Computed values

- 4H-SiC, Ti_Si–H_i, on the quasi-cubic site of Si, net spin 1 μB at charge 0 and 0 μB at charge -1, in a metastable form at charge 0: hybrid DFT (HSE06) (remark: one charge is never the lowest (negative U); such energies were too low in their lab check) Eem^vert (e⁻ capture, initial q = 0) 1.91 eV, optical ionization energy (vertical) for electron detrapping from charge -1 2.78 eV, vertical photoluminescence energy for hole capture at charge -1 0.36 eV, optical ionization energy (vertical) for hole detrapping from charge 0 1.23 eV
- monoclinic HfO2, Si_Hf–W_Hf, net spin 1 μB at charge +3 and 0 μB at charge +2: DFT (r2SCAN) (remark: the same atoms are lower as another defect; one charge would lose its carrier to a band; such energies were too low in their lab check) Eem^vert (e⁻ capture, initial q = +3) 3.77 eV
- ordered Hf0.5Zr0.5O2 (Pc), Va_O–Va_Zr, on the O site with 1 Hf + 2 Zr neighbours at a mean 2.11 Å, net spin 0 μB at charge -2 and 1 μB at charge -3: DFT (r2SCAN) (remark: the host also self-traps holes; such energies were too low in their lab check) vertical photoluminescence energy for hole capture at charge -3 3.07 eV
- beta-Ga2O3 (C2/m), Re on Ga's site, on the Ga site with 6 O neighbours at a mean 2.00 Å, net spin 1 μB at charge +3 and 2 μB at charge +2: hybrid DFT (HSE06) (remark: such energies were too low in their lab check) Eem^vert (e⁻ capture, initial q = +3) 2.08 eV, optical ionization energy (vertical) for electron detrapping from charge +2 4.08 eV
- bixbyite In2O3 (Ia-3), Mn on In's site, on the In site with 6 O neighbours at a mean 2.18 Å, net spin 3 μB at charge +1 and 4 μB at charge 0, in a metastable form at charge 0: DFT (r2SCAN) (remark: one charge would lose its carrier to a band; the host also self-traps holes; such energies were too low in their lab check) vertical photoluminescence energy for hole capture at charge 0 0.69 eV
- baddeleyite (ZrO2), Au_Zr defect, net spin 1 μB at charge -2 and 0 μB at charge -3, in a metastable form at charge -3: hybrid DFT (HSE06) (remark: such energies were too low in their lab check) Eem^vert (e⁻ capture, initial q = -2) 0.33 eV, optical ionization energy (vertical) for electron detrapping from charge -3 3.12 eV
- α-Al2O3 (R-3c), C_O–H_i, net spin 0 μB at charge +1 and 1 μB at charge 0: HISS (remark: a lower electronic state was found; such values missed their lab check) Eem^vert (e⁻ capture, initial q = +1) 1.01 eV, optical ionization energy (vertical) for electron detrapping from charge 0 8.42 eV, vertical photoluminescence energy for hole capture at charge 0 1.03 eV, optical ionization energy (vertical) for hole detrapping from charge +1 8.44 eV
- Si, Sn_Si–N_i, net spin 0 μB at charge +1 and 1 μB at charge 0: HISS (remark: such values missed their lab check) Eem^vert (e⁻ capture, initial q = +1) 0.51 eV, optical ionization energy (vertical) for electron detrapping from charge 0 0.76 eV, vertical photoluminescence energy for hole capture at charge 0 0.66 eV, optical ionization energy (vertical) for hole detrapping from charge +1 0.92 eV
- tetragonal rutile SnO2, N_O defect, net spin 2 μB at charge +1 and 1 μB at charge 0: hybrid DFT (HSE06) (remark: one charge is never the lowest (negative U); such energies were too low in their lab check) Eem^vert (e⁻ capture, initial q = +1) 1.21 eV, optical ionization energy (vertical) for hole detrapping from charge +1 1.65 eV
- diamond (C), Na_C defect, net spin 2 μB at charge +1 and 3 μB at charge 0, in a metastable form at charge +1: DFT (r2SCAN) (remark: may be a broken-symmetry spin state; such energies were too low in their lab check) Eem^vert (e⁻ capture, initial q = +1) 3.33 eV, optical ionization energy (vertical) for electron detrapping from charge 0 3.44 eV, vertical photoluminescence energy for hole capture at charge 0 0.92 eV, optical ionization energy (vertical) for hole detrapping from charge +1 1.02 eV
- rutile TiO2 (P42/mnm), vacancy of O, net spin 1 μB at charge +1 and 2 μB at charge 0: hybrid DFT (HSE06) (remark: depends on the cell's size; the host also self-traps holes; such energies were too low in their lab check) vertical photoluminescence energy for hole capture at charge 0 2.25 eV
- InGaZnO4 (P2/m), W_In–O_i, with its cations ordered, on the In site with 6 O neighbours at a mean 2.19 Å, net spin 1 μB at charge +2 and 0 μB at charge +1, in a metastable form at charge +2: DD-r2SCAN (remark: one charge is never the lowest (negative U); such values missed their lab check) Eem^vert (e⁻ capture, initial q = +2) 1.15 eV, optical ionization energy (vertical) for hole detrapping from charge +2 2.93 eV